With LDA, we obtain for the (111) surface of Sc (space group Fm-3m) (8.1 Å film) a N(E) within ~0.2 eV of EF of 1.979 states/eV per atom.